Simulation summary

[PBEsol] Sb4Se2STe3 (C2/m): mixing enthalpy with respect to P-1 Sb4Se3Te3 and P-1 Sb4S3Te3 = 0.082 meV per atom